Al2 Ga1 N3 (I4/mmm) (-1.5% biaxial strain parallel to (100)) was studied in DFT-PBE, where its m_e* equals 0.46 mₑ.
ordered Sc₀.₅Ga₀.₅N (P3m1) (-1% biaxial strain parallel to (0001)) was studied in DFT-PBEsol, where its m_e* equals 0.23 mₑ.
Within DFT-PBE, NaCl-type SrSe (uniaxial [001] strain of -0.75%) (remark: doubtful) is found to have a m_e* of 0.36 mₑ.
cubic CsGeBr₃ (Pm3̄m) (at the lattice parameters of CsCdBr₃) was studied in DFT-PBE, where its m_e* equals 0.14 mₑ.
I1 Li1 S3 (P6₃) was studied in PBEsol+D3, where its m_e* equals 0.64 mₑ.
Within GFN1-xTB (tight binding), zinc-blende SiGe (F-43m) (-1.5% biaxial strain in the (001) plane) (remark: doubtful: the gap is so narrow that the bands may be inverted) is found to have a m_e* of 0.30 mₑ.
Within WC, B1 Lu1 Se3 (R3̄c) (remark: doubtful) is found to have a m_e* of 0.57 mₑ.
NaCl-type BaS (+2% biaxial strain parallel to (001)) was studied in DFT-PBEsol (remark: doubtful), where its m_e* equals 0.43 mₑ.
Cd1 Pb3 S4 (R3̄m) was studied in DFT-PBEsol (remark: doubtful), where its m_e* equals 0.24 mₑ.
Within AM05, ordered Ga₀.₂₅Al₀.₇₅N (I4̄2m) (-3% biaxial strain parallel to (100)) (remark: doubtful) is found to have a m_e* of 0.38 mₑ.
Cd1 S1 Se2 Zn2 (I4̄m2) (at the lattice parameters of MgZn₂SSe₂) was studied in DFT-PBE, where its m_e* equals 0.10 mₑ.
YGaN2 (P-4m2) (-0.75% biaxial strain in the (110) plane) was studied in DFT-PBEsol, where its m_e* equals 0.22 mₑ.
As measured, unstrained SiC (zincblende, F-43m) has an electron mass of 0.31 m_e. Within PBE+D3(BJ), 3C-SiC (F-43m) (+0.5% biaxial strain in the (001) plane) (remark: doubtful: the result may have an error that comes from the set-up or the analysis) is found to have a m_e* of 0.29 mₑ.
Within PBE+D3, zincblende BN (at 6 GPa) is found to have a m_e* of 0.38 mₑ.
Within DFT-PBE, ordered Sc₀.₇₅Al₀.₂₅N (I4/mmm) (+0.5% biaxial strain parallel to (001)) is found to have a m_e* of 0.23 mₑ.
Experimentally, unstrained SnO2 (P42/mnm) has an electron mass of 0.3 m_e (density-of-states). rutile SnO₂ (P4₂/mnm) (+1.5% biaxial strain parallel to (001)) was studied in mBJ, where its m_e* equals 0.29 mₑ.
In the lab, GaP (F-43m) shows an electron mass of 0.25 m_e (n-type, cyclotron mass, B along [100], pulsed-field cyclotron resonance). wurtzite GaP was studied in AM05, where its m_e* equals 0.18 mₑ.
Within DFT (LDA), KNaTe (P4/nmm) is found to have a m_e* of 0.21 mₑ.
cubic Na₂S (at 2 GPa) was studied in DFT-PBEsol, where its m_e* equals 0.28 mₑ.
Within DFT-PBEsol, NaI (Fm-3m) (at 2 GPa) is found to have a m_e* of 0.25 mₑ.
When unstrained CdTe (F-43m) is measured, the electron mass is 0.11 m_e (density-of-states). Within WC, zinc-blende CdTe (F-43m) (+1% biaxial strain in the (001) plane) is found to have a m_e* of 0.05 mₑ.
Within DFT-PBE, antifluorite Li₂Se (uniaxial [001] strain of -1.6%) is found to have a m_e* of 0.38 mₑ.
In the lab, unstrained ZnO (wurtzite, P63mc) shows an electron mass of 0.28 m_e (isotropic). wurtzite ZnO (P63mc) (-2.25% biaxial strain in the (0001) plane, other dimensions held) was studied in GLLB-SC, where its m_e* equals 0.24 mₑ.
Within DFT (LDA), Pt1 S1 (P4₂/mmc) (uniaxial [001] strain of -2.25%) is found to have a m_e* of 1.10 mₑ.
rocksalt SrS (+2.4% biaxial strain parallel to (001)) was studied in PW91 (remark: doubtful), where its m_e* equals 0.42 mₑ.
Within r2SCAN+D3(BJ), 2H-SnS2 (P-3m1) is found to have a m_e* of 0.43 mₑ.
Within DFT-PBEsol, Hf1 Pt1 Si1 (F4̄3m) (+1.2% biaxial strain parallel to (001)) (remark: doubtful) is found to have a m_e* of 1.12 mₑ.
cubic SrF₂ was studied in DFT-r2SCAN, where its m_e* equals 0.53 mₑ.
Within DFT-PBEsol, nitratine (NaNO₃) (at 2.5 GPa) is found to have a m_e* of 2.52 mₑ.
B6 O1 (R3̄m) was studied in PBE+D3, where its m_e* equals 0.34 mₑ.
Within DFT-PBE, NaCl-type NaBr is found to have a m_e* of 0.32 mₑ.
alpha-LiFeO2-type LiInO₂ ((001) plane strained biaxially by +2%, remaining dimensions unchanged) was studied in WC, where its m_e* equals 0.28 mₑ.